DFT results

an O vacancy with added N near the interface of amorphous HfO2 on amorphous In3GaZn2O8 (6.4 Å into the amorphous In3GaZn2O8 from interface 1) was studied in HISS (remark: one site in one model; shallow levels aren't counted; includes a wider rearrangement of the stack), where its thermodynamically stable charge state with E$_F$ at the valence band maximum of amorphous In$_3$GaZn$_2$O$_8$ equals 3 e and its stable defect charge for the Fermi level at the bottom of the conduction band of amorphous In$_3$GaZn$_2$O$_8$ equals -1 e.